formula  symmetry  case  method  δ(Ir) relative to metallic Ir [mm/s]  Ir quadrupole splitting [mm/s]  zz component of the Ir electric-field-gradient tensor in its principal axis system [×10²¹ V/m²]  η of the EFG at Ir
cubic intermetallic CoIrZnAl  F-43m  193Ir Mössbauer spectrum  r2SCAN  0.14  -0.01  -0.047  0.00
cubic intermetallic MgCoIrGa  F-43m  193Ir Mössbauer spectrum  r2SCAN  0.07  -0.02  -0.124  0.00
rhombohedral lithium thallium iridium oxide (Li6TlIrO6)  R-3m  193Ir Mössbauer spectrum  r2SCAN  -0.16  4.51  28.9  0.29
monoclinic intermetallic Ca4IrAg  C2/c  193Ir Mössbauer spectrum  r2SCAN  1.74  -4.70  -30.4  0.10